First-principles data

[SCAN] PbHg₃S₄ in Pm3̄m (remark: doubtful: it includes the strain energy of another functional's geometry): enthalpy of mixing ΔH_mix from the Fm3̄m end members PbS and HgS = 14.29 meV/atom